Simulation summary

| formula | symmetry | system | theory | result |
|---|---|---|---|---|
| TaRh (001) surface | Pmma | 4.8 Å film | r²SCAN | surface energy 2.23 J/m2 |
| Pb8Se5Te3 | C2/m | Sb_Te center (site 1 of 2), 1 in 9 | PBEsol | substitution energy 1.41 eV |